Computed values

Compound	Functional	Remark	Result
In2Se3-oct/PbI₂ van der Waals heterostructure	r2SCAN+rVV10	-	binding energy between the layers 10.07 meV/Å^2; van der Waals gap 3.593 Å; interface dipole (ID) 0.104 eV
crystalline Pt₃Ta on top of amorphous Al₂O₃, interfacial oxygen 7 nm⁻²	r2SCAN with HSE06 band edges	a learned potential made the glass; doubtful	p-type barrier height 2.559 eV
Pmmn CuTe(001) on Pnma GeS(100)	r2SCAN+rVV10	-	minimum interfacial distance 3.50 Å; dipole-induced potential shift at the interface -0.17 eV
Pt(001)–SiO₂(001) (α-cristobalite type) interface	r2SCAN+rVV10	-	interlayer distance at the interface 1.48 Å
P-4m2 InGaSb2(100) [zincblende (110)] on Fm-3m SnTe(110)	r2SCAN+rVV10	-	work of separation 0.77 J/m²; minimum interfacial distance 2.91 Å; dipole-induced potential shift at the interface -0.04 eV
cubic NaCl(100)/cubic AlAs(100) interface	r2SCAN+rVV10 with HSE06 band edges	-	VBO (film relative to the substrate) -4.18 eV; CBO (film relative to the substrate) 0.52 eV
cubic Mo₃Ge(100)/cubic CaO(100) junction	r2SCAN+rVV10	-	minimum interfacial distance 2.06 Å; dipole-induced potential shift at the interface 2.44 eV
anti-bixbyite Mg₃P₂(100)/tetragonal SnO(001) junction	r2SCAN+rVV10	-	work of separation 0.38 J/m²; minimum interfacial distance 1.95 Å; dipole-induced potential shift at the interface 0.41 eV
LaPt₂/CdTe(110) contact	DFT (r2SCAN)	-	energy per unit interface area -0.09 J/m²
VGe₂/diamond(100) contact	r2SCAN with HSE06 band edges	this method failed its lab check	n-type barrier height 3.95 eV; p-type barrier height 1.35 eV
F-43m AlSb(110) on I-42d CuGaTe2(110), fit 3	hybrid DFT (HSE06)	this method missed its lab check	VBO (film relative to the substrate) 0.07 eV; CBO (film relative to the substrate) 0.41 eV
Ru(0001)–M′-fergusonite-type YTaO₄(010) interface	r2SCAN+rVV10	this method failed a lab check: a work of adhesion's change between two substrates	work of separation 0.99 J/m²; work of adhesion (capped at twice the metal surface energy) 0.99 J/m²; equilibrium contact angle 134 °